First-principles data

At the r2SCAN level, the Ti-Au compound TiAu2 (I4/mmm, #139) shows a density of states within about 0.2 eV of the Fermi energy of 0.454 states/eV per atom, an average band velocity magnitude at EF of 3.345 10⁵ m/s, a spin polarization near the Fermi level of 44.19 % and a maximum spin magnetic moment on a single atom of 0.484 μB.
At the r2SCAN level, a platinum dopant on a molybdenum site (Pt_{Mo}) in A15 Mo3Ge (Pm-3n, #223) (1 out of 24) shows a density of states within about 0.4 eV of the Fermi energy of 0.535 states/eV per atom.
According to PBEsol, the (101) surface of FePt5Zn4 (P4/mmm) (11.1 Å film) has a work function Φ of 4.52 eV.
According to PBEsol, a platinum dopant on a sodium site (Pt_{Na}) (site 1 of 2) in Na2Li2NpO5 (sodium lithium neptunium oxide) (Cm, #8) (1 out of 8) has an a-axis length of 10.46 Å, a b lattice parameter of 4.434 Å, a c-axis lattice parameter of 7.521 Å, an average distance from the dopant site to its 6 nearest neighbors of 2.337 Å and a per-atom volume change ΔV/V0 of 1.444 %.